Simulation summary

Compound & Symmetry & System & Method & Work function Φ [eV] \\
\hline
(210) A15 IrTi₃ surface & - & - & GGA-PBEsol & 4.03 \\
Mn-Fe-Ga compound MnFe₂Ga₃ & Cmmm, No. 65 & (131) facet & r²SCAN & 4.62 \\
Fe-Co-Sn compound FeCo₂Sn₃ & Pmma, No. 51 & (212) facet & r²SCAN & 4.43 \\
Sc₄Pt₇Si₂ (scandium platinum silicide) & Pbam, No. 55 & (010) facet & r²SCAN & 3.81 \\